{"formula": "Sr2ZnSiS5", "sg": "P21", "xc": "r²SCAN", "volume [Å³/atom]": 25}
{"formula": "SrNi4Si", "sg": "P42/mnm", "xc": "r²SCAN", "volume [Å³/atom]": 15}
{"formula": "Na9Fe4VMo5O28", "sg": "R3m", "xc": "r2SCAN+U", "volume [Å³/atom]": 13}
{"formula": "Zn3ZrO5", "sg": "Pc", "xc": "r²SCAN", "formation energy [eV/atom]": -2.3}
{"formula": "La2Ni2Se5", "sg": "Cmc21", "xc": "r2SCAN+rVV10", "volume [Å³/atom]": 22}
{"formula": "LiFe3Co3AsP3", "sg": "P-6m2", "xc": "r²SCAN", "calculated band gap [eV]": 0.0}
{"formula": "Li3C2I", "sg": "R3m", "xc": "r²SCAN", "density [g/cm³]": 2.50, "energy above competing phases [meV/atom]": 143, "cohesive energy [eV/atom]": 3.92}
{"formula": "LaMg3N3", "sg": "Pc", "xc": "r2SCAN+rVV10", "formation energy [eV/atom]": -1.1}
{"formula": "Nb5Mn4Pd", "sg": "C2", "xc": "r²SCAN", "largest atomic moment [μB]": 3.29, "magnetisation [T]": 0.00, "size of the spin polarisation at Fermi level [%]": 0.00, "lead of parallel spins over the best other order [meV per magnetic atom]": -75}
{"formula": "ordered CuMg1.5Zn0.5O3", "sg": "C2/m", "xc": "r²SCAN", "magnetic moment [μB/atom]": 0.0}
{"formula": "(0001) ScInS2 surface", "sg": "P63/mmc", "xc": "r²SCAN", "ionization potential [eV]": 4.7}
{"formula": "Fe4GeP3", "sg": "Pm", "xc": "r²SCAN", "formation energy [eV/atom]": -0.3}
{"formula": "Mn2AlC", "sg": "R-3m", "xc": "r²SCAN", "bulk modulus [GPa]": 166}
{"formula": "V2WO7", "sg": "P21/c", "xc": "r2SCAN+U+rVV10", "remark": "the magnetic order is undecided", "largest atomic moment [μB]": 0.82, "magnetisation [T]": 0.21, "lead of parallel spins over the best other order [meV per magnetic atom]": 0.0}
{"formula": "C4N5S3", "sg": "P-1", "xc": "r2SCAN+rVV10", "largest atomic moment [μB]": 0.23, "magnetisation [T]": 0.00, "lead of parallel spins over the best other order [meV per magnetic atom]": -23}
{"formula": "SbAs (antimony arsenide)", "sg": "Pbam", "case": "(100) face", "xc": "r2SCAN+rVV10", "ionization potential [eV]": 4.2}